{"compound": "Rb2TeF4Br2", "space_group": "No. 139", "method": "MS2", "volume [Å³/atom]": 28}
{"compound": "Sc-In-Ga-Sn compound Sc6In4GaSn", "space_group": "No. 139", "method": "PET-MAD-S 1.6 (machine-learned potential)", "transverse speed of sound in a polycrystal [km/s]": 2.501, "elastic Debye temperature [K]": 296.7}
{"compound": "strontium hafnium vanadium oxide (SrHfV2O8)", "space_group": "No. 12", "system": "+1.5% axial strain along [001] at fixed cross-section", "method": "vdW-DF2", "theoretical band gap [eV]": 2.8}
{"compound": "potassium silver gallium sulfide (KAgGa2S4)", "space_group": "No. 121", "method": "mBEEF", "remark": "doubtful", "hole mass (harmonic mean over directions) [m_e]": 1.921}
{"compound": "Ti-Mo compound Ti3Mo", "space_group": "No. 129", "method": "hybrid DFT (HSE06)", "remark": "doubtful", "density of states within about 0.2 eV of the Fermi level [states/eV per atom]": 1.191}
{"compound": "δ-Al3Pd2", "method": "DFT (LDA)", "density of states within about 0.2 eV of the Fermi level [states/eV per atom]": 0.225}
{"compound": "Ta3TeS", "space_group": "No. 63", "method": "DFT (LDA)", "remark": "doubtful: it includes the strain energy of another functional's geometry", "formation energy [eV/atom]": -0.5}
{"compound": "Au-Zn compound Au2Zn", "space_group": "No. 36", "method": "r²SCAN+SOC", "formation energy [eV/atom]": -0.2}
{"compound": "Hf5TiFe4Ni2", "space_group": "I4/mmm", "method": "DFT (r2SCAN)", "volume [Å³/atom]": 15}
{"compound": "Cd2SSe", "space_group": "No. 141", "system": "under biaxial strain of +0.75% in the (001) plane", "method": "DFT-PBEsol", "lowest optical phonon at the zone centre (negative if imaginary) [cm⁻¹]": 43.97}
{"compound": "Hg3Sb2BrCl", "space_group": "No. 1", "method": "HSE06+D3(BJ)", "formation energy [eV/atom]": -0.3}
{"compound": "rock salt magnesium selenide", "system": "under uniaxial strain of -3% in the [111] direction", "method": "hybrid DFT (HSE06)", "theoretical band gap [eV]": 2.4, "measured": "unstrained MgSe (zinc blende, F-43m): band gap = 4.05 eV (300 K)"}
{"compound": "lithium beryllium silicide (Li2BeSi)", "space_group": "No. 216", "method": "DFT (LDA)", "remark": "doubtful: the gap is so narrow that the bands may be inverted", "electron effective mass [m_e]": 0.41}
{"compound": "lanthanum tungsten fluoride (LaWF6)", "space_group": "No. 225", "method": "hybrid DFT (HSE06)", "theoretical band gap [eV]": 0.0}
{"compound": "Zn-Rh-In compound ZnRh2In", "space_group": "No. 225", "method": "DFT (LDA)", "density of states within about 0.2 eV of the Fermi level [states/eV per atom]": 0.310, "mean Fermi velocity [10⁵ m/s]": 6.874}
{"compound": "BiMg2AsP2", "space_group": "No. 1", "method": "SCAN+rVV10", "electron effective mass [m_e]": 0.14}